crystal; space group; case; method; remark; electronic density of states near the Fermi level (within about 0.4 eV) [states/eV per atom]
Ca2Rh3As; R-3m; -; HISS; -; 0.351
TiAl3-type Pd3In; I4/mmm; Sn substituting for In, 1 in 8; r2SCAN+D3(BJ); doubtful: the average over energy may be far from the value at the Fermi level itself, and can even change the other way; 0.439